- CdZnPtRh (#47): DFT-r2SCAN ΔHf -0.3 eV per atom
- GaB2As2Sb (#156): PET-MAD-S 1.6 (machine-learned potential) ΔHf 0.0 eV per atom
- AgAl7 (Cmmm): PET-OMAD-S (machine-learned potential) ΔHf 0.0 eV per atom
- ZnBa2O3 (#62): DFT (LDA) (remark: doubtful: it includes the strain energy of another functional's geometry) ΔHf -2.6 eV per atom
- InAuSSe (#24): optB88-vdW ΔHf -0.3 eV per atom
- BaGeS2 (#6): DFT-HSE06 ΔHf -1.3 eV per atom
- NbHf2CN2 (#139): DFT-PBEsol ΔHf -1.5 eV per atom
- Ti2TaW5 (C2/m): DFT (LDA) (remark: doubtful: it includes the strain energy of another functional's geometry) ΔHf -0.1 eV per atom
- Ga4SiO4 (#82): DFT-PBEsol ΔHf -1.2 eV per atom
- CaBaLi2As2 (#164): PET-OMat-S (machine-learned potential) ΔHf -1.0 eV per atom
- ordered Sn0.25Ge0.75O (#6): rVV10 ΔHf -1.3 eV per atom
- Al9NbTaMo (#42): MACE-MPA-0 (machine-learned potential) ΔHf -0.4 eV per atom
- SnNi2Ta (#225): DFT-r2SCAN ΔHf -0.2 eV per atom
- Zn2Co3Ti (#123): DFT-PBEsol ΔHf -0.2 eV per atom
- TaNS (#12): DFT-r2SCAN ΔHf -1.0 eV per atom
- CdSrK2Cl6 (#225): MACE-MPA-0 (machine-learned potential) ΔHf -1.9 eV per atom
- Ti3N (P6322): DFT-HSE06 ΔHf -1.1 eV per atom
- MgB2S4 (I4/m): DFT-r2SCAN ΔHf -0.8 eV per atom
- Al4AsS3 (#139): DFT (LDA) ΔHf -0.7 eV per atom
- BiTlF4 (#166): SevenNet-l3i5 (machine-learned potential) ΔHf -2.3 eV per atom
- Ga2InSc2N5 (#107): DFT-PBEsol ΔHf -0.8 eV per atom
- MoRu3RhAl3 (Amm2): DFT-r2SCAN ΔHf -0.7 eV per atom
- Hg3K6O (#12): SevenNet-l3i5 (machine-learned potential) ΔHf -0.5 eV per atom
- Ag3Ti2Hf (#123): optB88-vdW (remark: doubtful: it includes the strain energy of another functional's geometry) ΔHf 0.1 eV per atom